DFT results

With GW (G₀W₀@r²SCAN), we obtain for zircon-type lutetium orthovanadate a theoretical energy gap of 5.12 eV. Experiment gives it a band gap of 3.8 eV (single crystal). With DD-RSH-CAM with spin-orbit coupling, we obtain for GaAl2N3 (Cmc21) a theoretical difference between the lowest direct and fundamental band gaps (E_dir − Eg) in DD-RSH-CAM of 0.00 eV. Calculations on a (110) slab of La5AgS8 (#82) with r²SCAN yield a γ_surf of 0.59 J/m^2. With HSEsol, we obtain for La2SnSe5 (#55) a density ρ of 6.62 g/cc and a ΔE vs. competing phases of -2 meV per atom. Experiment gives La2SnSe5 (tetragonal) a density of 6.23 g/cm³. Calculations on a (0001) slab of ZrMn6GaGe5 (#187) with r²SCAN yield a workfunction of 5.04 eV. Calculations on CdZnTe2 (P-4m2) with r²SCAN+rVV10 yield an atomic volume of 31.2 Å³/atom. Calculations on La12Ni6Te (#204) with r²SCAN yield a theoretical energy gap of 0.00 eV. With r²SCAN, we obtain for CaFe4B4 (P42/n) a magnetization μ_0M (r2SCAN) of 0.00 T. Calculations on PbCu2Se2S (#36) with r²SCAN yield a net spin moment of 0.00 μB per atom. With r²SCAN+rVV10, we obtain for a (210) slab of Th2OsSn (#225) (remark: perhaps lowered by a distortion) a γ_surf of 0.50 J/m^2. Calculations on AlVMoO7 (#62) with r²SCAN+U yield a ΔEf of -2.43 eV atom⁻¹. With r²SCAN, we obtain for TlSrF5 (#15) a density ρ of 6.85 g/cc, a ΔE vs. competing phases of -3 meV per atom and a cohesive energy per atom of 4.18 eV atom⁻¹. With r²SCAN, we obtain for Ti4MoC5 (P63/mmc) a bulk modulus K of 284 GPa. Calculations on Sc5Ru4Pb (R-3m) with r²SCAN yield a ΔEf of -0.56 eV atom⁻¹. Calculations on Ta2MoOs (Fm-3m) with r²SCAN yield a ΔEf of -0.45 eV atom⁻¹. Calculations on the (11-21) surface of Sr2MgH6 (P-3m1) with r²SCAN yield a γ_surf of 0.57 J/m^2. With r²SCAN+rVV10, we obtain for Bi2SbTe3 (P-3m1) a net spin moment of 0.00 μB per atom. With HSE06, we obtain for ilmenite-type MgSnO3 (R-3) a ΔEf of -2.13 eV atom⁻¹. With the RPA on formation and cohesion (on r²SCAN's orbitals), we obtain for Na4LiF5 (#71) a cohesive energy in the random-phase approximation of 3.88 eV atom⁻¹ and a formation energy from exact exchange plus RPA correlation (EXX+RPA) of -2.976 eV atom⁻¹. With r²SCAN, we obtain for TiRe3 (#71) a shear modulus of elasticity of 156 GPa and an elastic modulus (E) of 402 GPa. With vdW-DF-cx, we obtain for Ge2Se3 (#166) a ΔEf of -0.22 eV atom⁻¹. With r²SCAN+rVV10, we obtain for HfAs2 (hafnium diarsenide) (#62) a density ρ of 9.80 g/cc, a ΔE vs. competing phases of -37 meV per atom, a cohesive energy per atom of 5.18 eV atom⁻¹ and a DOS at the Fermi level of 0.10 per eV per atom. Calculations on LiCaH (#129) with r²SCAN yield a mass loss as H2 in the first decomposition step of 2.10 %. Calculations on BaCaZr8(PO4)12 (#2) with r²SCAN+rVV10 yield a density ρ of 3.35 g/cc, a ΔE vs. competing phases of 1 meV per atom and a cohesive energy per atom of 6.36 eV atom⁻¹.